formula	symmetry	system	theory	remark	result	experiment
AlPd<sub>14</sub>Hf	P4/mmm	neutral C interstitial defect (C<sub>i</sub>), relative to the pure elements, supercell of 32 atoms	r²SCAN	-	formation enthalpy 0.69 eV	-
shandite-type Pb<sub>2</sub>Pd<sub>3</sub>Se<sub>2</sub>	-	Sb replacing Pb (Sb<sub>Pb</sub>) (6-fold site), 1-in-8 replacement	TM	doubtful: it includes the strain energy of another functional's geometry	substitution energy 0.40 eV	-
Ti<sub>2</sub>Se<sub>3</sub>	R-3c	(10-11) face, 7.8 Å thick film	LDA	doubtful: it includes the strain energy of another functional's geometry	surface energy σ 1.13 J/m2	-
PtSn<sub>2</sub>TiSe<sub>8</sub>	P3m1	neutral vacancy on the Sn sublattice (V<sub>Sn</sub>) (site 2 of 2), relative to the pure elements, supercell of 36 atoms	rVV10	-	formation enthalpy 3.45 eV	-
AlCu<sub>5</sub>Ni<sub>6</sub>	Immm	(001) face, 16.0 Å thick film	HSE	-	DOS near E<sub>F</sub> (about ±0.2 eV) 0.413 states/eV per atom	-
orthorhombic-II hafnium dioxide	-	-	r²SCAN+rVV10	-	formation energy -3.78 eV atom⁻¹	HfO2 (monoclinic, P21/c): formation enthalpy = -1113 kJ/mol (298 K)
copper(II) metasilicate	Pmma	Ti replacing Si (Ti<sub>Si</sub>), 12.5% Ti-doped	PBEsol+DMFT	not the ground state	max. long-lived d moment (PM state) 0.858 μB; largest instantaneous d-shell magnetic moment 0.938 μB	-
Ba4AuGa	P4/mmm	Y substituting for Ba (next to 5 Ba and 4 Ga), 1 in 16	r²SCAN+SOC	-	DOS near E<sub>F</sub> (about ±0.4 eV) 0.890 states/eV per atom	-
BiPd<sub>4</sub>Pt<sub>4</sub>	I4/mmm	neutral H interstitial defect (H<sub>i</sub>), 27 atoms/cell	LDA	-	DOS near E<sub>F</sub> (about ±0.4 eV) 0.965 states/eV per atom	-
AgRaPoF	P4/nmm	-	HSE	-	calculated E<sub>g</sub> (direct) 1.304 eV	-
Li<sub>3</sub>Au<sub>4</sub>	Immm	-	GGA-PBEsol	-	DOS near E<sub>F</sub> (about ±0.4 eV) 0.247 states/eV per atom; VRH shear modulus G 33.26 GPa; VRH Young's modulus 87.87 GPa; ν (Hill average) 0.321; polycrystalline longitudinal sound velocity 3.156 km/s; shear sound speed (polycrystalline) 1.621 km/s	-
CaYO2Cl	C2/m	(010) surface, 5.9 Å film	SevenNet-l3i5 (machine-learned potential)	-	surface energy σ 0.72 J/m2	-
BiCuSrS<sub>3</sub>	P2<sub>1</sub>/m	(010) face, 5.9 Å thick film	r²SCAN	-	conduction band minimum below the vacuum level 3.55 eV	-
CaAl2Si2-type Mg<sub>2</sub>BaAs<sub>2</sub>	-	(11-20) face, 13.4 Å thick film	r²SCAN	-	ionisation energy 4.18 eV	-
Al<sub>3</sub>Ga<sub>4</sub>CuLa<sub>2</sub>	P-4m2	neutral vacancy on the La sublattice (V<sub>La</sub>), 30 atoms/cell	LDA	doubtful: the average over energy may be far from the value at the Fermi level itself, and can even change the other way	DOS near E<sub>F</sub> (about ±0.4 eV) 0.309 states/eV per atom	-
arsenic(III) selenide	P-3m1	2D sheet, 2L	MS1	-	effective mass of electrons 0.10 m0	-
AuRb<sub>2</sub>K<sub>3</sub>O<sub>2</sub>Te	P-4m2	-	OFR2	-	formation energy -1.10 eV atom⁻¹	-
CrLa<sub>3</sub>BeS<sub>7</sub>	P6<sub>3</sub>	neutral vacancy on the S sublattice (V<sub>S</sub>) (site 2 of 3), 24 atoms/cell	HSE	not the ground state	calculated widest band gap in the vicinity of the Fermi level 1.567 eV; calculated E<sub>LUMO</sub> − E<sub>HOMO</sub> 1.567 eV; total magnetization of the cell 8 μB; largest on-site spin moment 3.485 μB	-
MoBe<sub>12</sub>	I4/mmm	neutral vacancy on the Be sublattice (V<sub>Be</sub>) (14-fold site), 52 atoms/cell	r²SCAN	-	DOS near E<sub>F</sub> (about ±0.4 eV) 0.171 states/eV per atom	-
Al<sub>2</sub>Cu<sub>2</sub>NiPtTi<sub>2</sub>	P-4m2	Mn replacing Ti (Mn<sub>Ti</sub>), 1-in-8 replacement	PET-OMat-S (machine-learned potential)	-	substitution energy 1.07 eV	-
ZrHf<sub>6</sub>C<sub>3</sub>N<sub>4</sub>	C2/m	neutral vacancy on the C sublattice (V<sub>C</sub>) (site 2 of 2), 42 atoms/cell	vdW-DF2	-	DOS near E<sub>F</sub> (about ±0.4 eV) 0.249 states/eV per atom	-
D022 vanadium trialuminide	I4/mmm	Ca replacing vanadium (Ca<sub>V</sub>), 1-in-9 replacement	vdW-DF2	-	substitution energy 1.92 eV	-
AuMgF<sub>5</sub>	P-1	neutral vacancy on the F sublattice (V<sub>F</sub>) (site 2 of 3), relative to the pure elements, supercell of 28 atoms	WC	doubtful: it includes the strain energy of another functional's geometry	formation enthalpy 3.03 eV	-
GaCu<sub>3</sub>Ca<sub>2</sub>	P6<sub>3</sub>/mmc	-	PET-MAD-S 1.6 (machine-learned potential)	-	average volume per atom 17.7 A^3/atom	-